DFT results

crystal	case	method	remark	bond cleavage energy at 0 K [eV]
gas-phase dissociation CH2=C=O → CH2C + O	parent molecule: ketene	B2GP-PLYP-D3(BJ)//ωB97X-D3(BJ)	not checked against measurements	7.33